Calculated properties

MS-B86bl gives cubic AgTeF₆ (Fm-3m, cubic) ((111) in-plane biaxial strain of +2.4%) a V/N of 21.1 Å3/atom.
r²SCAN50 predicts that tetragonal SnLi₂MgSe₄ (I-4, tetragonal) has a V/N of 25.2 Å3/atom.